Within r2SCAN-D4//ωB97X-D3(BJ), the dissociation of AlH(NiPr2) into Al(NiPr2) and H in the gas phase (remark: not checked against measurements) is found to have a 0 K bond dissociation energy of 1.97 eV.